Computed values

Task: estimate the DFT (r2SCAN) result for Mg3Ir2Cu (C2/m).
Answer: a-axis lattice constant 4.291 angstrom, unit-cell parameter b 12.95 angstrom and c lattice constant 3.187 angstrom

Task: estimate the DFT-PBEsol result for a (100)-oriented slab of SrZn2Al2 (about 8 Å thick, orientation given in the ordered crystal's axes, with silicon in place of the outermost aluminum).
Answer: work function φ 3.68 eV

Task: estimate the PET-OMAD-S (machine-learned potential) result for Li2YLuS4 (I-4m2).
Answer: speed of sound (shear waves, polycrystal) 2.818 km s⁻¹ and Debye temperature from elastic constants 347.1 K

Q: What does r²SCAN+rVV10 give for a neutral Li interstitial in TlNiGaF6 (P312) (27-atom cell, from the pure elements)?
A: The E_f is -0.93 eV.

Task: estimate the DFT (r2SCAN) result for Pd4Au4Bi (I4/mmm).
Answer: enthalpy of formation -0.12 eV atom⁻¹

Q: What does HISS give for a perovskite NaFeF3(100) slab (11.3 Å slab) (remark: doubtful: this k-mesh is coarse for a metal)?
A: The electron affinity is 1.85 eV.

Task: estimate the rVV10 result for a Ga dopant on a Se site (site 2 of 2) in 3R-InSe (1-in-14 replacement).
Answer: substitution energy E_sub 2.45 eV

Task: estimate the hybrid DFT (HSE06) result for MgZnCd2O4 (Pmmm) (remark: doubtful: it includes the strain energy of another functional's geometry).
Answer: mixing energy relative to MgCd3O4 and MgZn3O4 in the Pmmm structure 89.38 meV per atom